Calculated properties

HSE06 run on (110) Hf₃Ba₂O₈ surface (space group C2/m, #12), 17.1 Å film finished: calculated direct band gap = 5.080 eV
SCAN run on AlIn₃As₂Sb₂ (space group R3m, #160), Ga_In (next to 1 As and 3 Sb), 1 in 12 (remark: doubtful: it includes the strain energy of another functional's geometry) finished: ΔE_sub = -0.13 eV
HSE06 run on ZnTaTiC (space group R3m, #160) finished: density of states within about 0.2 eV of the Fermi energy = 0.448 states/eV per atom, Fermi velocity averaged over the Fermi surface = 4.093 10⁵ m/s
BEEF-vdW run on (001) Ni₇Co₂Fe₃ surface (space group C2, #5), 18.1 Å film finished: calculated bandgap energy = 0.00 eV
HSE06 run on Bi₂Sn₃PdSr₃ (space group P6̄2m, #189) finished: calculated bandgap energy = 0.00 eV
r²SCAN run on Al₂CoTeO₈ (space group Cmmm, #65), neutral Co_Al, 24-atom cell (remark: doubtful) finished: M_tot per cell = 2 Bohr magnetons, maximum site-projected spin moment = 0.652 Bohr magnetons
HSE06 run on GaHf₄C₂Se (space group P6̄m2, #187), Pb_Ga, 1 in 4 finished: density of states within about 0.4 eV of the Fermi energy = 0.188 states/eV per atom
HSE06 run on AuAgMg₄Ba₂Si₂ (space group Amm2, #38) (remark: doubtful: it includes the strain energy of another functional's geometry) finished: formation energy = -0.40 eV/atom